Calculated properties

According to TASK, the Al-for-Si substitution in the near-interface region of SiO2 on polar-oriented 4H-SiC (interface 1 between SiO2 and the Si face, (0001), of 4H-SiC, site 0.6 Å into the 4H-SiC, bonded to 3 C and 1 O) (remark: one site in one model; the same calculation in HSE06 missed its lab check) has a transition level above valence band of 4H-SiC (0/-1) of 0.05 eV.